Formula, Space group, System, Method, Remark, Result
ordered Ca3Mo0.5W0.5O6, "R-3, #148", uniaxially strained by +3% along [11-20], PET-OMAD-S (machine-learned potential), -, strain energy 5.307 meV per atom; stress along the uniaxial loading direction (positive for tension) 4.216 GPa
LiLa2RuO6, C2/m, -3.6% biaxial strain in the (001) plane, SevenNet-l3i5 (machine-learned potential), -, strain energy 19.15 meV per atom; average in-plane stress (tensile positive) -7.099 GPa
ordered PdSe0.5S1.5, "P21, #4", (001) in-plane biaxial strain of -0.8%, r2SCAN+rVV10, -, strain energy 1.197 meV per atom; average in-plane stress (tensile positive) -1.357 GPa
TiSi4C5, R3m, -1% uniaxial strain along [1-100], PET-OMat-S (machine-learned potential), -, strain energy 1.363 meV per atom; stress along the uniaxial loading direction (positive for tension) -3.888 GPa
rock-salt yttrium nitride, "Fm-3m, #225", uniaxially strained by +2% along [001], DFT (PBEsol), -, strain energy 5.174 meV per atom; stress along the uniaxial loading direction (positive for tension) 5.628 GPa
Ca4GeTe2S3, C2, -1.6% uniaxial strain along [100], r2SCAN meta-GGA, -, strain energy 1.845 meV per atom; stress along the uniaxial loading direction (positive for tension) -1.314 GPa
PbRb2Te2, "Ibam, #72", (001) in-plane biaxial strain of -0.75%, DFT (PBEsol), -, strain energy 0.476 meV per atom; average in-plane stress (tensile positive) -0.218 GPa
Pb2SeS, P4/mmm, +1.5% shear strain between [001] and [110], DFT (PBEsol), -, strain energy 0.272 meV per atom; shearing stress (τ) 0.273 GPa
InCs2Sb, "P21/m, #11", "+1% strain along [010], no Poisson relaxation", PET-OMAD-S (machine-learned potential), -, strain energy 0.361 meV per atom; stress along the uniaxial loading direction (positive for tension) 0.251 GPa
Sc4N2Te3, Pnma, +1.5% uniaxial strain along [100], PET-MAD-S 1.6 (machine-learned potential), -, strain energy 1.413 meV per atom; stress along the uniaxial loading direction (positive for tension) 1.318 GPa
ordered In2.5Ga0.5NAs2, "Cm, #8", (010) in-plane biaxial strain of -3%, GAM, -, strain energy 14.86 meV per atom; average in-plane stress (tensile positive) -3.224 GPa
half-Heusler BiNiY, -, (001) in-plane biaxial strain of -2%, PET-OMat-S+D3(BJ) (machine-learned potential), -, strain energy 11.92 meV per atom; average in-plane stress (tensile positive) -4.533 GPa
MoW2, "Cmcm, #63", "+2.4% biaxial strain in (001), no Poisson relaxation", CHGNet 0.3.0 (machine-learned potential), -, strain energy 35.33 meV per atom; average in-plane stress (tensile positive) 13.73 GPa
C4Cl3CoO4Si, R3, +1.5% uniaxial strain along [11-20], r2SCAN+D3(BJ), -, strain energy 0.067 meV per atom; stress along the uniaxial loading direction (positive for tension) 0.081 GPa
rock-salt sodium chloride, -, (110) in-plane biaxial strain of +0.75%, PET-OMAD-S (machine-learned potential), -, strain energy 0.378 meV per atom; average in-plane stress (tensile positive) 0.363 GPa
Mo2VHfN4, "P3m1, #156", (0001) in-plane biaxial strain of +0.5%, SevenNet-0 (machine-learned potential), -, strain energy 0.803 meV per atom; average in-plane stress (tensile positive) 2.477 GPa
Al3Ga2Sc3P8, "Cmm2, #35", (001) in-plane biaxial strain of -1.6%, DFT (PBEsol), -, strain energy 3.119 meV per atom; average in-plane stress (tensile positive) -1.387 GPa
Ca2CdPBi, Cmc21, -0.75% uniaxial strain along [100], r2SCAN meta-GGA, -, strain energy 0.456 meV per atom; stress along the uniaxial loading direction (positive for tension) -0.653 GPa
rutile tin dioxide, "P42/mnm, #136", "+1.6% strain along [110], no Poisson relaxation", rigid-ion Morse (force field), -, strain energy 3.924 meV per atom; stress along the uniaxial loading direction (positive for tension) 6.409 GPa
Ni2PtGe4, "R-3m, #166", (0001) in-plane biaxial strain of -1.2%, PET-OMat-S (machine-learned potential), -, strain energy 3.749 meV per atom; average in-plane stress (tensile positive) -3.071 GPa
CoNi4Al5, P3m1, "-3.6% biaxial strain in the (0001) plane, other dimensions held", EAM (force field), doubtful: it relaxed to a cell whose proportions differ from the given one's by over 8%, strain energy 19.05 meV per atom; average in-plane stress (tensile positive) -7.419 GPa
BiUTe, "P4/nmm, #129", (001) in-plane biaxial strain of +3%, PET-OMat-S (machine-learned potential), -, strain energy 18.44 meV per atom; average in-plane stress (tensile positive) 3.125 GPa
ordered AlAs0.8Sb0.2, "Imm2, #44", (001) in-plane biaxial strain of +3.6%, DFT (PBEsol), -, strain energy 17.96 meV per atom; average in-plane stress (tensile positive) 3.215 GPa
thallium nitrite, "P3121, #152", "+2.4% biaxial strain in (0001), no Poisson relaxation", r2SCAN meta-GGA, -, strain energy 2.007 meV per atom; average in-plane stress (tensile positive) 1.234 GPa